the aqueous conversion of H2P2O7²⁻ (singlet, protonated at phosphoryl O ×2) to H2P2O7²⁻ (singlet, closed by a hydrogen bond from an acidic OH to another of its oxygens, protonated at phosphoryl O ×2), ligand, in any protonation state: pyrophosphate / r2SCAN-D4/SMD//B3LYP-D4 with no outer waters (remark: not checked against measurements) / standard Gibbs energy change at 25 °C -15.2 kJ mol⁻¹
supported Pd_5 cluster on bare m-HfO₂(-111), most stable configuration found, no reaction with the surface / r2SCAN+rVV10 (remark: this method missed its lab check; this method wrongly makes the bulk metal magnetic) / E_f/atom, referenced to the bulk metal 1.34 eV